Computed values

## gaseous Hf(EtCp), name: (ethylcyclopentadienyl)hafnium
ωB97M-V without VV10//ωB97X-D3(BJ) results
remark: not checked against measurements
mean static electronic polarizability: 24.6 Å³

## gaseous BH3(OH2), name: aquatrihydridoboron
ωB97M-V without VV10//ωB97X-D3(BJ) results
remark: not checked against measurements
mean static electronic polarizability: 4.14 Å³

## gaseous MnH2, name: manganese dihydride
ωB97M-V without VV10//ωB97X-D3(BJ) results
remark: not checked against measurements
mean static electronic polarizability: 5.54 Å³

## gaseous CF2I, name: difluoroiodomethyl radical
ωB97M-V without VV10//ωB97X-D3(BJ) results
remark: not checked against measurements
mean static electronic polarizability: 7.56 Å³

## gaseous Sc(SH)3, name: tris(sulfanyl)scandium
ωB97M-V without VV10//ωB97X-D3(BJ) results
remark: not checked against measurements
mean static electronic polarizability: 15.5 Å³

## gaseous InMe2(GeH3), name: (germyl)dimethylindium
ωB97M-V without VV10//ωB97X-D3(BJ) results
remark: not checked against measurements
mean static electronic polarizability: 15.3 Å³

## gaseous Zr(NCO)(OMe)3, name: (isocyanato)trimethoxozirconium
ωB97M-V without VV10//ωB97X-D3(BJ) results
remark: not checked against measurements
mean static electronic polarizability: 17.6 Å³

## gaseous W(CF3)F5, name: pentafluoro(trifluoromethyl)tungsten
ωB97M-V without VV10//ωB97X-D3(BJ) results
remark: not checked against measurements
mean static electronic polarizability: 9.29 Å³